Calculated properties

compound; system; theory; remark; result
initially adsorbate-free Al(111) slab with Cl added at an areal density of 4.8 nm⁻²; recoil ejection of AlCl from the surface, kick along the outward normal to the group fragment of 1 Al and 1 Cl as a whole, which has 3 Al-Cl bonds to the surface and whose Al lies 2.08 Å below the highest atom, 0.83 nm² cell at 0 K, one trajectory after a recoil of 6.75 eV, the departing fragment being the kicked atoms with any ligands that hung on them, less any that have broken away; r²SCAN molecular dynamics; -; "kinetic energy of the departing fragment along the normal (at 12.98 fs) 5.45 eV; kinetic energy of the departing fragment along the normal (at 25.93 fs) 3.27 eV; kinetic energy of the departing fragment along the normal (at 45.68 fs) 0.97 eV; kinetic energy of the departing fragment along the normal (at 207.19 fs) 2.39 eV; kinetic energy of the departing fragment along the normal (at 225.35 fs) 1.36 eV; kinetic energy of the departing fragment along the normal (at 275.06 fs) 0.28 eV"
fluorinated rutile GeO2(110), with 5.6 terminal F and 5.6 bridging F per nm²; recoil ejection of GeF from the surface, kick along the outward normal to the group GeF as a whole with ligands that it shared with its neighbours, which has 4 Ge-O, 1 Ge-F and 1 F-Ge bonds to the surface and whose Ge lies 1.96 Å below the highest atom, 1.07 nm² cell at 0 K, one trajectory after a recoil of 18.0 eV, the departing fragment being the kicked atoms with any ligands that hung on them, less any that have broken away; r²SCAN molecular dynamics; -; kinetic energy of the departing fragment along the normal (at 101.33 fs) 2.12 eV
initially adsorbate-free W(110) slab with H added at an areal density of 10.6 nm⁻²; recoil ejection of WH from the surface, 11.46 eV outward recoil normal to the surface applied to all of WH including shared ligands, one trajectory, 10 W-W, 2 W-H, 2 H-W bonds to the surface, W 1.06 Å below the highest atom, A = 0.85 nm², T = 0 K, fragment tracked as kicked atoms plus retained ligands, lost pieces excluded; r²SCAN molecular dynamics; -; "kinetic energy of the departing fragment along the normal (at 170.28 fs) 1.10 eV; kinetic energy of the departing fragment along the normal (at 222.61 fs) 0.68 eV; kinetic energy of the departing fragment along the normal (at 281.18 fs) 0.56 eV"
initially bare monoclinic HfO2(-111), then modified (O replaced by 2 Br: 5.3 per nm²); recoil ejection of HfBr2 from the surface, kick along the outward normal to the group HfBr2 as a whole, which has 3 Hf-Br and 1 Hf-O bonds to the surface and whose Hf lies 2.07 Å below the highest atom, 1.31 nm² cell at 0 K, one trajectory after a recoil of 12.2 eV, the departing fragment being the kicked atoms with any ligands that hung on them, less any that have broken away; r²SCAN molecular dynamics; may be off, as the trajectory didn't conserve energy well; "kinetic energy of the departing fragment along the normal (at 220.09 fs) 2.05 eV; kinetic energy of the departing fragment along the normal (at 272.49 fs) 1.24 eV; kinetic energy of the departing fragment along the normal (at 326.73 fs) 1.99 eV"
I-substituted H:Si(100)-(2×1) (1.7 I/nm² replacing H, originally one H per dimer atom); recoil ejection of SiI from the surface, kick along the outward normal to the group SiI as a whole, which has 3 Si-Si bonds to the surface and whose Si lies 2.28 Å below the highest atom, 1.18 nm² cell at 0 K, one trajectory after a recoil of 31.24 eV, the departing fragment being the kicked atoms with any ligands that hung on them, less any that have broken away; r²SCAN molecular dynamics; -; "kinetic energy of the departing fragment along the normal (at 8.52 fs) 30.27 eV; kinetic energy of the departing fragment along the normal (at 17.23 fs) 28.13 eV; kinetic energy of the departing fragment along the normal (at 26.05 fs) 26.00 eV; kinetic energy of the departing fragment along the normal (at 34.98 fs) 24.59 eV; kinetic energy of the departing fragment along the normal (at 44.05 fs) 23.55 eV; kinetic energy of the departing fragment along the normal (at 53.26 fs) 22.67 eV"
initially bare TiN(100), then modified (N replaced by 3 Cl: 1.4 per nm²); recoil ejection of TiCl from the surface, kick along the outward normal to the group TiCl as a whole with ligands that it shared with its neighbours, which has 4 Ti-N and 3 Cl-Ti bonds to the surface and whose Ti lies 2.53 Å below the highest atom, 0.71 nm² cell at 0 K, one trajectory after a recoil of 9.946 eV, the departing fragment being the kicked atoms with any ligands that hung on them, less any that have broken away; r²SCAN molecular dynamics; -; "kinetic energy of the departing fragment along the normal (at 100.04 fs) 3.28 eV; kinetic energy of the departing fragment along the normal (at 118.9 fs) 3.44 eV; kinetic energy of the departing fragment along the normal (at 135.15 fs) 3.34 eV; kinetic energy of the departing fragment along the normal (at 154.79 fs) 2.37 eV; kinetic energy of the departing fragment along the normal (at 180.05 fs) 1.03 eV"
fluorinated α-Al2O3(0001), with 15.3 bridging F per nm², then modified (O replaced by 2 F: 2.9 per nm²); recoil ejection of AlF from the surface, kick along the outward normal to the group AlF as a whole, which has 5 Al-F bonds to the surface and whose Al lies 1.35 Å below the highest atom, 1.37 nm² cell at 0 K, one trajectory after a recoil of 6.767 eV, the departing fragment being the kicked atoms with any ligands that hung on them, less any that have broken away; r²SCAN molecular dynamics; may be off, as the trajectory didn't conserve energy well; "kinetic energy of the departing fragment along the normal (at 164.28 fs) 0.67 eV; kinetic energy of the departing fragment along the normal (at 221.28 fs) 0.10 eV"